Q: What does transition-state theory on rev-vdW-DF2//r2SCAN+rVV10 give for the reaction O-H* + HfCpCl3 → O-HfCl3* + CpH (HfCpCl3 = trichloro(cyclopentadienyl)hafnium) at a full inhibitor layer of acetic acid (bound by AcOH + OH* → C2H3O2* + H2O; 6.7 per nm²), less one molecule per cell, on amorphous HfO2 with 6.7 OH per nm² (1.19 nm² cell, gas at 10 Pa) (remark: not checked against measurements; a lower path may exist; a surface atom is drawn up, over an unknown barrier; an unconfirmed saddle; one patch of a glass that a learned potential made; the top may be a constrained point on the way into the layer; with estimated vibrations)?
A: The log10 of the net rate per site in s⁻¹, ignoring competing reactions (150 °C) is -11.3, the log10 of the net rate per site in s⁻¹, ignoring competing reactions (250 °C) is -9.5 and the log10 of the net rate per site in s⁻¹, ignoring competing reactions (350 °C) is -8.3.